Computed values

r²SCAN gives tetragonal Cd2PbBaF8 (space group I-4m2) an electron DOS mass mde of 3.0 m_0, an effective conduction band density of states (300 K) of 1.3e+20 cm⁻³, an energy offset of the second conduction band from the first of 1.48 eV, an effective mass of holes of 2.5 m_0, a valence-band density-of-states effective mass of 5.1 m_0 and an effective valence band density of states (300 K) of 2.9e+20 cm⁻³. r²SCAN+rVV10 predicts that K3BiPu2S6 (space group C2/m) has an energy above hull (E_hull) of 0.0 meV atom⁻¹, a cohesive energy per atom of 4.24 eV atom⁻¹, a density ρ of 5.19 g/cm3 and a ΔEf with SOC of -1.594 eV atom⁻¹. r²SCAN+SOC gives monoclinic Bi2Tl3SbSe6 (space group C2/m) a spin splitting of the valence band of 0.00 meV, a valence-band spin-splitting constant of 0.00 eV Å, a SOC-induced conduction-band spin splitting of 0.00 meV and a conduction-band spin-splitting constant α of 0.00 eV Å. r²SCAN+rVV10 predicts that orthorhombic PuTe3 (space group Cmcm) has a 6d-projected local density of states at the Fermi level per eV per plutonium atom of 0.043, a 5f-projected local density of states at the Fermi level per eV per plutonium atom of 0.75, a 5s-projected local density of states at the Fermi level per eV per tellurium atom of 0.019 and a 5p-projected local density of states at the Fermi level per eV per tellurium atom of 0.24.